Calculated properties

crystal	space group	method	remark	result
BiScO2S	P4mm	DFT-PBEsol	without LO-TO splitting	ω_max(Γ) 533 cm⁻¹
AlScY2S6	R3	DFT-r2SCAN	-	volume per atom 21.8 Å³/atom